Calculated properties

MACE-MPA-0 (machine-learned potential) predicts that GaFe2As (P21, No. 4) (+2% biaxial (001) strain at constant perpendicular cell length) has a strain energy of 7.804 meV per atom and an average in-plane stress (tensile positive) of 4.598 GPa.
rev-vdW-DF2 gives AlB2N3 (Cm, No. 8) (applied [010]–[100] shear of +1.2%) a strain energy of 0.219 meV per atom and a tangential stress of 0.669 GPa.